Computed values

compound & symmetry & functional & remark & energy of mixing from LuAg5 and LuLi5 in the C2/m structure [meV/atom] \\
\hline
trigonal intermetallic LuLi$_2$Ag$_3$ & P$\bar{3}$m1 & SOGGA & doubtful: the cell and its end members may not have kept one structure & -111.9 \\